RhLi₂H₃ [Immm] | r2SCAN | formation energy: -0.45 eV/atom